Zn2SSe (P3m1), P3m1-ordered, unlike-pair fraction 38% by DFT-PBE (remark: doubtful: it includes the strain energy of another functional's geometry) -> enthalpy of formation -0.74 eV/atom
TaZn2 intermetallic (Cmmm) by DFT-PBEsol -> electronic density of states near the Fermi level (within about 0.2 eV) 0.295 states/eV per atom
PtK2SeS (Pmmm), under biaxial strain of -2.4% in the (001) plane, other dimensions fixed by DFT (LDA) -> energy relative to the unstrained structure 11.88 meV atom⁻¹, average in-plane stress (tensile positive) -3.417 GPa
ZrSi5C3Ge3 (Pm), pressurized to 4 GPa by DFT-PBEsol -> electronic density of states near the Fermi level (within about 0.4 eV) 0.298 states/eV per atom
copper tantalum oxide CuTa3O8 (Pmmn) by SevenNet-l3i5 (machine-learned potential) -> enthalpy of formation -2.43 eV/atom
NbAs (niobium arsenide) (I4_1md), under biaxial strain of +2% in the (001) plane, other dimensions fixed by PET-OMAD-S (machine-learned potential) -> energy relative to the unstrained structure 16.17 meV atom⁻¹, average in-plane stress (tensile positive) 7.168 GPa
MnRu (Pm-3m) by r2SCAN+rVV10 -> volume per atom 13.3 Å³ per atom
zinc hafnium phosphide ZnHfP2 (R3m), pressurized to 1 GPa by PET-MAD-S 1.6 (machine-learned potential) -> lowest q = 0 optical phonon frequency ν_opt (minus sign if imaginary) 48.09 cm^-1